Simulation summary

[DFT-LDA] C15 YbCo2, (001) in-plane biaxial strain of +3% (remark: 4f moments left out): electronic density of states near the Fermi level (within about 0.2 eV) = 1.380 states/eV per atom, spin polarisation in the vicinity of the Fermi level = -59.35 %, maximum spin magnetic moment on a single atom = 0.751 μ_B
[HSE] SrZnIn2Sn (I4mm, #107): electronic density of states near the Fermi level (within about 0.2 eV) = 0.232 states/eV per atom
[GGA-PBEsol] Cu3In (P6_3/mmc, #194): electronic density of states near the Fermi level (within about 0.2 eV) = 0.308 states/eV per atom
[r2SCAN-L] CaZnRuSi2 (I-4m2, #119): electronic density of states near the Fermi level (within about 0.2 eV) = 0.518 states/eV per atom
[HSE12s+SOC] Hf2S (P63/mmc), -2.4% biaxial strain in the (10-10) plane: electronic density of states near the Fermi level (within about 0.2 eV) = 0.307 states/eV per atom, elastic strain energy = 21.19 meV atom⁻¹, avg. in-plane stress (+ = tension) = -7.158 GPa
[v2-sregTM] Sn2Si3C3 (Pm, #6), (100) in-plane biaxial strain of +1%: electronic density of states near the Fermi level (within about 0.2 eV) = 0.186 states/eV per atom
[GGA-PBEsol] Fe2CoIr6 (P-31m, #162): electronic density of states near the Fermi level (within about 0.2 eV) = 1.031 states/eV per atom, spin polarisation in the vicinity of the Fermi level = -10.35 %, maximum spin magnetic moment on a single atom = 2.466 μ_B
[optB88-vdW] BaRuAs2 (R-3m, #166): electronic density of states near the Fermi level (within about 0.2 eV) = 0.600 states/eV per atom
[MS1] LaCoSi2 (Cmcm, #63): electronic density of states near the Fermi level (within about 0.2 eV) = 0.466 states/eV per atom, spin polarisation in the vicinity of the Fermi level = 24.16 %, maximum spin magnetic moment on a single atom = 0.667 μ_B
[HSE] Ti2Au3 (P4/nmm, #129): electronic density of states near the Fermi level (within about 0.2 eV) = 0.321 states/eV per atom, spin polarisation in the vicinity of the Fermi level = 14.92 %, maximum spin magnetic moment on a single atom = 0.693 μ_B
[GGA-PBEsol] CaLa2Ga3 (P4/mmm, #123): electronic density of states near the Fermi level (within about 0.2 eV) = 0.812 states/eV per atom, modulus of rigidity (Hill average) = 25.84 GPa, isotropic Young's modulus in the Voigt–Reuss–Hill (VRH) scheme = 66.32 GPa, elastic constant C11 = 67.37 GPa, elastic constant C12 = 37.41 GPa, elastic constant C13 = 44.98 GPa
[LDA (VWN)] Fe6ZnGe (P4/mmm, #123): electronic density of states near the Fermi level (within about 0.2 eV) = 0.603 states/eV per atom, spin polarisation in the vicinity of the Fermi level = -10.99 %, maximum spin magnetic moment on a single atom = 2.394 μ_B
[r²SCAN] SnTe3 (P4/mmm, #123) (remark: doubtful): electronic density of states near the Fermi level (within about 0.2 eV) = 0.488 states/eV per atom, ⟨vF⟩ = 9.738 10⁵ m/s
[HSE] Al2ScSn (P4/mmm, #123): electronic density of states near the Fermi level (within about 0.2 eV) = 0.449 states/eV per atom
[optB86b-vdW] Zr2InS4 (P2/m, #10): electronic density of states near the Fermi level (within about 0.2 eV) = 0.345 states/eV per atom
[HSE] Ti6Si2C (P4/mmm, #123): electronic density of states near the Fermi level (within about 0.2 eV) = 0.654 states/eV per atom, modulus of rigidity (Hill average) = 75.09 GPa, isotropic Young's modulus in the Voigt–Reuss–Hill (VRH) scheme = 195.0 GPa, elastic constant C11 = 281.9 GPa, elastic constant C12 = 108.6 GPa, elastic constant C13 = 122.3 GPa
[BEEF-vdW] HfNbRh6 (P4/mmm): electronic density of states near the Fermi level (within about 0.2 eV) = 0.716 states/eV per atom
[r2SCAN+SOC] W2SiGe (P2/m, #10), at the lattice parameters of Ti2SiGe (remark: doubtful: a control may not isolate what it is meant to, or may not be quite as described): electronic density of states near the Fermi level (within about 0.2 eV) = 0.787 states/eV per atom, ⟨vF⟩ = 4.325 10⁵ m/s
[r2SCAN+SOC] Sc4N3 (I4/mmm, #139): electronic density of states near the Fermi level (within about 0.2 eV) = 0.341 states/eV per atom
[LDA (VWN)] TaNb3Se2 (P4mm, #99), (001) in-plane biaxial strain of +3%: electronic density of states near the Fermi level (within about 0.2 eV) = 0.563 states/eV per atom
[HISS+SOC] SrLaAg2Ge2 (P-3m1, #164): electronic density of states near the Fermi level (within about 0.2 eV) = 0.438 states/eV per atom
[r2SCAN+SOC] PbVO2H (P4/mmm, #123) (remark: not the ground state): electronic density of states near the Fermi level (within about 0.2 eV) = 0.390 states/eV per atom, maximum spin magnetic moment on a single atom = 1.802 μ_B, highest atom-resolved orbital moment mL in absolute value = 0.007 μ_B
[vdW-DF] HfZr3CN3 (Pmm2, #25) (remark: doubtful: the k-mesh, or the interpolation on it, may be too coarse): electronic density of states near the Fermi level (within about 0.2 eV) = 0.324 states/eV per atom
[r2SCAN+D3(BJ)-ATM+SOC] NbZrCN (Pmm2, #25): electronic density of states near the Fermi level (within about 0.2 eV) = 0.219 states/eV per atom